DFT results

crystal  space group  case  method  remark  result
AlTiO3  P63/mmc, no. 194  -  DFT (PBEsol)  doubtful: the average over energy may be far from the value at the Fermi level itself, and can even change the other way  density of electronic states g(E) within roughly 0.2 eV on either side of the Fermi level 0.388 states/eV per atom
SnPbF2Br2  P4mm, no. 99  in the unit cell of PbSnF2Cl2  HSE06@PBE  -  computed direct gap Eg,dir 3.002 eV